{"formula": "bixbyite indium oxide", "sg": "Ia-3", "case": "F atom occupying an O lattice site neighboring a Zn atom occupying an In lattice site, charge state 0, at the In site coordinated by 6 O at 2.13–2.23 Å", "xc": "r²SCAN", "remark": "such values missed their lab check, which had only other elements", "initial-state In 3d binding-energy shift from the perfect crystal (one atom 2.7 Å from the defect's centre, the lower in value of 2 sorts there) [eV]": 0.14, "initial-state In 3d binding-energy shift from the perfect crystal (one atom 2.7 Å from the defect's centre, the higher in value of 2 sorts there) [eV]": 0.20, "initial-state In 3d binding-energy shift from the perfect crystal (one atom 3.1 Å from the defect's centre) [eV]": 0.26}